Computed values

(010) Au$_{2}$O$_{3}$ surface (Fdd2, No. 43), d$_{slab}$ = 9.6 Å
functional: r²SCAN
E$_{vac}$ − E$_{VBM}$: 6.72 eV

Hf3Co2RuB3 (Amm2)
functional: GGA-PBEsol
remark: doubtful: the average over energy may be far from the value at the Fermi level itself, and can even change the other way
density of states N(E) averaged over approximately E$_{F}$ ± 0.4 eV: 0.400 states/eV per atom